DFT results

Crystal & Case & Functional & Remark & Defect diffusivity at 100 °C in charge state +1, as log10(D in cm²/s) & Defect diffusivity at 200 °C in charge state +1, as log10(D in cm²/s) & Defect diffusivity at 300 °C in charge state +1, as log10(D in cm²/s) & Defect diffusivity at 400 °C in charge state +1, as log10(D in cm²/s) \\
\hline
H interstitial in low-density amorphous InGaZnO$_4$ (5.53 g/cm³) & sample #4, 168 atoms & DD-PBE0 + transition-state theory with r2SCAN prefactors & a learned potential made the glass; the activation energy is too high, to judge by measurements; corrected for the glass's own relaxation & -18.6 & -15.1 & -12.8 & -11.1 \\